According to HSE, a S atom occupying an O lattice site paired with a Sr atom occupying a Hf lattice site in monoclinic hafnium oxide (P2₁/c) (charge +1, spin 1/2, on the O site with 3 Hf at a mean 2.08 Å, about C1 symmetry, nucleus: Hf with 7 O at 2.09 to 2.25 Å and 1 S at 2.57 Å, 2.57 Å from the atom with the most spin) (remark: this charge is never the stable one; the isotropic part lacks core polarization) has a Hf-177 isotropic HFCC of -6.34 MHz and a ¹⁷⁷Hf dipolar HFC A_dip (A∥ = A_iso + 2A_dip) of 0.41 MHz.